Calculated properties

vdW-DF2 predicts that AgSbSn (No. 216) (+1.5% [001] uniaxial strain) (remark: doubtful) has a lowest optical phonon at the zone centre (negative if imaginary) of -32.37 cm⁻¹. optPBE-vdW gives Ni2P2Sc (No. 139) a lowest optical phonon at the zone centre (negative if imaginary) of 127.1 cm⁻¹. GGA-PBEsol gives CGaHf2 (No. 166) a lowest optical phonon at the zone centre (negative if imaginary) of 117.9 cm⁻¹. HSE gives S2Si (No. 154) (at 3 GPa) a lowest optical phonon at the zone centre (negative if imaginary) of 71.71 cm⁻¹. r²SCAN predicts that B19′ NiTi (-1% [100] uniaxial strain) has a lowest optical phonon at the zone centre (negative if imaginary) of 155.8 cm⁻¹. GGA-PBEsol gives ordered Mg0.25Cd0.25Hg0.5Te (No. 6) a lowest optical phonon at the zone centre (negative if imaginary) of 18.51 cm⁻¹. GGA-PBEsol gives ordered KNaS0.5Se0.5 (No. 99) a lowest optical phonon at the zone centre (negative if imaginary) of 79.20 cm⁻¹, a mean electronic relative permittivity of 3.790, an onset of strong absorption (10 per μm) of 3.375 eV, a reflectance at 589 nm of 15.14 %, a refractive index at 589 nm of 2.274 and an extinction coefficient at 589 nm of 0.005. SevenNet-l3i5 (machine-learned potential) predicts that LuHfN (P-6m2) has a lowest optical phonon at the zone centre (negative if imaginary) of 28.75 cm⁻¹. optPBE-vdW predicts that CsRbAu2O4 (Amm2) (at 3 GPa) (remark: doubtful: it relaxed to a cell whose proportions differ from the given one's by over 8%) has a lowest optical phonon at the zone centre (negative if imaginary) of 34.71 cm⁻¹. SOGGA predicts that Ag2PbS4Zn (No. 82) (remark: doubtful: differences from other cells or methods may come from unequal k-meshes, smearings or other settings) has a lowest optical phonon at the zone centre (negative if imaginary) of 27.48 cm⁻¹. r²SCAN gives ordered Ge0.3Si0.7 (No. 44) (+0.5% [010] uniaxial strain) a lowest optical phonon at the zone centre (negative if imaginary) of 84.90 cm⁻¹. HSE predicts that Cr2Ta (No. 227) (-2% [111] uniaxial strain) has a lowest optical phonon at the zone centre (negative if imaginary) of 154.9 cm⁻¹. GGA-PBEsol gives Cd5SSe4 (R3m) a lowest optical phonon at the zone centre (negative if imaginary) of 24.31 cm⁻¹. HSE12s predicts that Ti5Fe (P4/mmm) has a lowest optical phonon at the zone centre (negative if imaginary) of 133.3 cm⁻¹. GGA-PBEsol predicts that H6NiPt (No. 148) has a lowest optical phonon at the zone centre (negative if imaginary) of 114.7 cm⁻¹. r²SCAN gives monoclinic HfMo2O8 (No. 15) ((001) in-plane biaxial strain of -2%) a lowest optical phonon at the zone centre (negative if imaginary) of 64.06 cm⁻¹. r²SCAN gives Bi3GaO (Pm-3m) a lowest optical phonon at the zone centre (negative if imaginary) of -51.65 cm⁻¹. MACE-MPA-0+D3(BJ) (machine-learned potential) predicts that Na2AcLuS4 (P2/m) has a lowest optical phonon at the zone centre (negative if imaginary) of 54.64 cm⁻¹. MACE-MPA-0 (machine-learned potential) gives HW (No. 194) ((0001) in-plane biaxial strain of -4.5%) a lowest optical phonon at the zone centre (negative if imaginary) of 107.0 cm⁻¹. r²SCAN predicts that BaN2Ti (No. 122) (at 10 GPa) has a lowest optical phonon at the zone centre (negative if imaginary) of 86.70 cm⁻¹, a mean electronic relative permittivity of 7.173, a long-wavelength refractive index (mean over directions) of 2.678 and a birefringence (extraordinary less ordinary index) of -0.199. GGA-PBEsol gives Ir2MoZr3 (No. 65) a lowest optical phonon at the zone centre (negative if imaginary) of 99.14 cm⁻¹. GGA-PBEsol predicts that IrNi3Y2 (No. 166) has a lowest optical phonon at the zone centre (negative if imaginary) of 106.8 cm⁻¹. CHGNet 0.3.0 (machine-learned potential) predicts that Cd2SSe (I41/amd) (-0.75% biaxial strain in the (001) plane) has a lowest optical phonon at the zone centre (negative if imaginary) of -84.74 cm⁻¹. r2SCAN+D3(BJ)-ATM predicts that ordered Ca2BO3Br0.5Cl0.5 (No. 156) has a lowest optical phonon at the zone centre (negative if imaginary) of -112.7 cm⁻¹, a mean electronic relative permittivity of 2.997, a long-wavelength refractive index (mean over directions) of 1.731 and a birefringence (extraordinary less ordinary index) of -0.033.